HSE06 hybrid DFT predicts that the Ca_Al-Li_Al complex in wurtzite AlN (charge 0, spin 1/2, about C1 symmetry, nucleus: Li with 4 N at 1.87 to 2.04 Å, part of the defect, 2.04 Å from the atom with the most spin) has a smallest-magnitude principal value of the ⁷Li hyperfine tensor of -1.02 MHz, a ⁷Li principal hyperfine coupling constant of intermediate magnitude of -3.98 MHz and a ⁷Li A-tensor eigenvalue with the largest absolute value of -9.72 MHz.